| formula | case | theory | ¹¹⁵In nuclear quadrupole coupling constant [MHz] | Voronoi spin population of the atom [electrons] |
|---|---|---|---|---|
| c-indium sesquioxide | copper substituting for indium (CuIn), charge -1, spin 1/2, on the In site with 6 O at a mean 2.19 Å, about C2 symmetry, nucleus: In with 6 O at 2.11 to 2.22 Å, 3.4 Å from the atom with the most spin, mean of 2 alike | DD-PBE0 on HSE06 geometries | 146 | 0.000 |